DFT results

SrMg6Zn4 [P-6m2], Ca substituting for Mg (12-fold site), 1 in 18; r2SCAN meta-GGA; density of states within about 0.4 eV of the Fermi energy 0.377 states/eV per atom
AuPdSi$_2$Sr [I$\bar{4}$m2]; DFT (PBEsol); density of states within about 0.4 eV of the Fermi energy 0.437 states/eV per atom
SrIrSi [P213]; HSE06 hybrid DFT; density of states within about 0.4 eV of the Fermi energy 0.496 states/eV per atom
Hf$_4$MnRu$_7$Ta$_4$ [P$\bar{4}$3m]; r2SCAN meta-GGA; density of states within about 0.4 eV of the Fermi energy 0.718 states/eV per atom; ΔH$_{mix}$ relative to HfTaMn$_2$ (Fm$\bar{3}$m) and HfTaRu$_2$ (Fm$\bar{3}$m) -27.15 meV atom⁻¹
AgCu$_2$ [I4/mmm], neutral Ag vacancy, supercell size: 27 atoms; DFT (PBEsol); density of states within about 0.4 eV of the Fermi energy 0.273 states/eV per atom
C$_3$NbTa$_2$W [R3m]; MS-B86bl; density of states within about 0.4 eV of the Fermi energy 0.365 states/eV per atom
Fe$_2$Pt$_9$Sc [P4/mmm]; DFT (PBEsol) (remark: not the ground state); density of states within about 0.4 eV of the Fermi energy 0.944 states/eV per atom; DOS spin polarization near E$_F$ -22.46 %; largest single-site spin moment (m$_{max}$) 3.345 μ_B
CoIn$_5$Y [P4/mmm], neutral In-on-Y antisite defect, supercell size: 28 atoms; HSE06 hybrid DFT; density of states within about 0.4 eV of the Fermi energy 0.362 states/eV per atom
AlSc$_2$Y [P4mm], substitutional Pb on the Al site, 1 in every 8 substituted; HSE06 hybrid DFT; density of states within about 0.4 eV of the Fermi energy 0.937 states/eV per atom
Y2Ir4RhB4 [Fmmm], neutral Y vacancy, 33-atom cell; r²SCAN+SOC; density of states within about 0.4 eV of the Fermi energy 0.170 states/eV per atom
CaCu2Zn9 [P6/mmm], Al substituting for Zn (8-fold site), 1 in 27; WC; density of states within about 0.4 eV of the Fermi energy 0.247 states/eV per atom
CuNiSiSr [P$\bar{6}$m2], neutral Ni-on-Cu antisite defect, supercell size: 32 atoms; HSE06 hybrid DFT; density of states within about 0.4 eV of the Fermi energy 0.390 states/eV per atom
CrTa$_3$W$_4$ [P4/mmm], substitutional vanadium on the W site (14-fold site), 1 in every 16 substituted; r²SCAN+SOC; density of states within about 0.4 eV of the Fermi energy 0.626 states/eV per atom
Ga$_2$GeLaPd [C2]; DFT (PBEsol) (remark: doubtful: it relaxed to a cell whose proportions differ from the given one's by over 8%); density of states within about 0.4 eV of the Fermi energy 0.263 states/eV per atom
CrIr$_3$ [P6$_3$/mmc], neutral Ir vacancy, supercell size: 24 atoms; rVV10; density of states within about 0.4 eV of the Fermi energy 0.874 states/eV per atom; DOS spin polarization near E$_F$ 23.75 %; net spin magnetisation per cell 3.8 μ_B; largest single-site spin moment (m$_{max}$) 1.112 μ_B
La2PdCu3Sn4 [C222], Sb substituting for Sn (site 2 of 3), 1 in 12; DFT (PBEsol); density of states within about 0.4 eV of the Fermi energy 0.429 states/eV per atom
AuMg$_2$Pt$_5$ [Pbam], neutral Pt vacancy (site 2 of 3), supercell size: 32 atoms; HSE06 hybrid DFT; density of states within about 0.4 eV of the Fermi energy 0.572 states/eV per atom
L12 AlPt$_3$, substitutional Si on the Pt site, 8.33% Si doping; LAK; density of states within about 0.4 eV of the Fermi energy 0.236 states/eV per atom
B$_2$Co$_3$Mn [Fmm2], neutral Co-on-B antisite defect, supercell size: 36 atoms; HSE06 hybrid DFT; density of states within about 0.4 eV of the Fermi energy 0.264 states/eV per atom; DOS spin polarization near E$_F$ -19.37 %; net spin magnetisation per cell 46.06 μ_B; largest single-site spin moment (m$_{max}$) 3.282 μ_B
Y3AsS2 [Immm], neutral B interstitial, 30-atom cell; DFT (PBEsol); density of states within about 0.4 eV of the Fermi energy 0.352 states/eV per atom
Ag$_5$Pd$_2$ [C2/m]; optB88-vdW; density of states within about 0.4 eV of the Fermi energy 0.283 states/eV per atom
Ba$_2$Ca$_4$Sr$_3$ [C2/m], neutral interstitial Ba, supercell size: 36 atoms; optPBE-vdW; density of states within about 0.4 eV of the Fermi energy 1.461 states/eV per atom
InPdPtSc [F$\bar{4}$3m]; HSE06 hybrid DFT; density of states within about 0.4 eV of the Fermi energy 0.383 states/eV per atom
Sn3Ge4Si5 [Pm], Pb substituting for Si (site 3 of 5), 1 in 10; DFT (PBEsol); density of states within about 0.4 eV of the Fermi energy 0.079 states/eV per atom
Ga$_3$In$_4$SeTe$_6$ [P$\bar{1}$], neutral Se-on-In antisite defect (next to 1 Se and 5 Te), supercell size: 28 atoms; DFT-LDA; density of states within about 0.4 eV of the Fermi energy 0.411 states/eV per atom
AsBi$_2$Zr$_6$ [P31m]; TM; density of states within about 0.4 eV of the Fermi energy 0.845 states/eV per atom
CPRu$_2$Y [C2/c], substitutional La on the Y site, 1 in every 6 substituted; r²SCAN+SOC; density of states within about 0.4 eV of the Fermi energy 0.351 states/eV per atom
Pd$_2$W [Immm], neutral Pd-on-W antisite defect, supercell size: 27 atoms; r2SCAN meta-GGA; density of states within about 0.4 eV of the Fermi energy 0.623 states/eV per atom
CCrFe$_2$Sn [P4/mmm]; HISS; density of states within about 0.4 eV of the Fermi energy 0.327 states/eV per atom; DOS spin polarization near E$_F$ -25.86 %; largest single-site spin moment (m$_{max}$) 2.998 μ_B
Ag$_2$Mg$_2$PdPt [Pm]; HISS; density of states within about 0.4 eV of the Fermi energy 0.244 states/eV per atom
Sn2Pt2S3Se5 [P3m1], In substituting for Pt (next to 6 Se), 1 in 6; mTASK; density of states within about 0.4 eV of the Fermi energy 0.150 states/eV per atom
AlLa$_2$Ni$_4$P$_3$ [P$\bar{4}$m2], neutral La vacancy, supercell size: 30 atoms; r2SCAN meta-GGA; density of states within about 0.4 eV of the Fermi energy 0.579 states/eV per atom